Formula  Space group  Case  Theory  Result
MgNi₄O₈  R3̄m, rhombohedral  temperature: 300  Boltzmann equation in r²SCAN+U  mean phonon Γ/ω (r2SCAN+U, 300 K) 0.6 %; proportion of κ_lat due to intermode phonon tunnelling at 300 K (Boltzmann transport, r²SCAN+U) 0.91 %
Mg4VO5  C2/m  temperature: 300  Boltzmann equation in r²SCAN+U  mean phonon Γ/ω (r2SCAN+U, 300 K) 0.7 %; proportion of κ_lat due to intermode phonon tunnelling at 300 K (Boltzmann transport, r²SCAN+U) 1.82 %
BiNiIO₆  P312, trigonal  temperature: 300  Boltzmann equation in r²SCAN+U  mean phonon Γ/ω (r2SCAN+U, 300 K) 1.4 %; proportion of κ_lat due to intermode phonon tunnelling at 300 K (Boltzmann transport, r²SCAN+U) 3.70 %
Gd₃CuO₆  P1̄, triclinic  temperature: 300  Boltzmann equation in r²SCAN+U  mean phonon Γ/ω (r2SCAN+U, 300 K) 2.8 %; r2SCAN+U coherence fraction κC/(κP + κC) at 300 K 13.85 %
MgV4O10  Amm2  temperature: 300  Boltzmann equation in r²SCAN+U  mean phonon Γ/ω (r2SCAN+U, 300 K) 4.2 %
TiV₂O₄  Fd3̄m, cubic  -  Boltzmann equation in r²SCAN+U  mean phonon Γ/ω (r2SCAN+U, 300 K) 0.7 %
PtVO₄  Cmmm, orthorhombic  temperature: 300  Boltzmann equation in r²SCAN+U  mean phonon Γ/ω (r2SCAN+U, 300 K) 1.0 %; r2SCAN+U coherence fraction κC/(κP + κC) at 300 K 0.44 %
Ca₄Cu₂O₇  P2₁/c, monoclinic  -  Boltzmann equation in r²SCAN+U  mean phonon Γ/ω (r2SCAN+U, 300 K) 12.9 %
VB2O4  P21/c  temperature: 300  Boltzmann equation in r²SCAN+U  mean phonon Γ/ω (r2SCAN+U, 300 K) 1.0 %; proportion of κ_lat due to intermode phonon tunnelling at 300 K (Boltzmann transport, r²SCAN+U) 10.11 %
In₃VO₆  Ia3̄, cubic  temperature: 300  Boltzmann equation in r²SCAN+U  mean phonon Γ/ω (r2SCAN+U, 300 K) 4.9 %; r2SCAN+U coherence fraction κC/(κP + κC) at 300 K 43.1 %
CuGaTeO6  P42nm  temperature: 300  Boltzmann equation in r²SCAN+U  mean phonon Γ/ω (r2SCAN+U, 300 K) 0.9 %; proportion of κ_lat due to intermode phonon tunnelling at 300 K (Boltzmann transport, r²SCAN+U) 1.57 %
CuCdMn₂O₆  C2/m, monoclinic  temperature: 300  Boltzmann equation in r²SCAN+U  mean phonon Γ/ω (r2SCAN+U, 300 K) 1.3 %; proportion of κ_lat due to intermode phonon tunnelling at 300 K (Boltzmann transport, r²SCAN+U) 2.85 %
NiTeO₃ (nickel tellurite)  Pnma, orthorhombic  -  Boltzmann equation in r²SCAN+U  mean phonon Γ/ω (r2SCAN+U, 300 K) 2.5 %
SrV₃O₈  C2/c, monoclinic  temperature: 300  Boltzmann equation in r²SCAN+U  mean phonon Γ/ω (r2SCAN+U, 300 K) 3.3 %; proportion of κ_lat due to intermode phonon tunnelling at 300 K (Boltzmann transport, r²SCAN+U) 21.00 %
Mn₄OF₆  P4₂/nmc, tetragonal  -  Boltzmann equation in r²SCAN+U  mean phonon Γ/ω (r2SCAN+U, 300 K) 9.2 %
BaCu₃O₄  Cmmm, orthorhombic  -  Boltzmann equation in r²SCAN+U  mean phonon Γ/ω (r2SCAN+U, 300 K) 2.6 %
Bi₂FeGaO₆  R3, rhombohedral  temperature: 300  Boltzmann equation in r²SCAN+U  mean phonon Γ/ω (r2SCAN+U, 300 K) 4.8 %; proportion of κ_lat due to intermode phonon tunnelling at 300 K (Boltzmann transport, r²SCAN+U) 15.99 %
WMoO₄  Cmmm, orthorhombic  -  Boltzmann equation in r²SCAN+U  mean phonon Γ/ω (r2SCAN+U, 300 K) 0.9 %
murdochite-type Ni₆MnO₈  -  temperature: 300  Boltzmann equation in r²SCAN+U  mean phonon Γ/ω (r2SCAN+U, 300 K) 1.6 %; proportion of κ_lat due to intermode phonon tunnelling at 300 K (Boltzmann transport, r²SCAN+U) 2.93 %
NaNi₂IO₆  R3̄, rhombohedral  temperature: 300  Boltzmann equation in r²SCAN+U  mean phonon Γ/ω (r2SCAN+U, 300 K) 1.7 %; proportion of κ_lat due to intermode phonon tunnelling at 300 K (Boltzmann transport, r²SCAN+U) 2.59 %
Ni₁₅Ti₄O₂₄  P3̄m1, trigonal  -  Boltzmann equation in r²SCAN+U  mean phonon Γ/ω (r2SCAN+U, 300 K) 1.4 %
SrCu(AsO₄)F  P2₁2₁2₁, orthorhombic  -  Boltzmann equation in r²SCAN+U  mean phonon Γ/ω (r2SCAN+U, 300 K) 9.3 %
Ba2CaCoNb2F14  C2/c  -  Boltzmann equation in r²SCAN+U  mean phonon Γ/ω (r2SCAN+U, 300 K) 9.6 %
CaMo₂O₄  Fd3̄m, cubic  -  Boltzmann equation in r²SCAN+U  mean phonon Γ/ω (r2SCAN+U, 300 K) 0.8 %
Y₂MnFeO₆  P2₁/c, monoclinic  temperature: 300  Boltzmann equation in r²SCAN+U  mean phonon Γ/ω (r2SCAN+U, 300 K) 2.2 %; proportion of κ_lat due to intermode phonon tunnelling at 300 K (Boltzmann transport, r²SCAN+U) 10.13 %
NaCu(SO₄)F  C2/c, monoclinic  -  Boltzmann equation in r²SCAN+U  mean phonon Γ/ω (r2SCAN+U, 300 K) 13.3 %
AgMnVO4  Pnma  -  Boltzmann equation in r²SCAN+U  mean phonon Γ/ω (r2SCAN+U, 300 K) 12.8 %
Na4Fe(P3O9)2·4H2O  P-1  -  Boltzmann equation in r²SCAN+U  mean phonon Γ/ω (r2SCAN+U, 300 K) 47.8 %
ScVO₃  Ibca, orthorhombic  temperature: 300  Boltzmann equation in r²SCAN+U  mean phonon Γ/ω (r2SCAN+U, 300 K) 1.0 %; r2SCAN+U coherence fraction κC/(κP + κC) at 300 K 5.53 %
NiAsO3  P-31m  temperature: 300  Boltzmann equation in r²SCAN+U  mean phonon Γ/ω (r2SCAN+U, 300 K) 1.4 %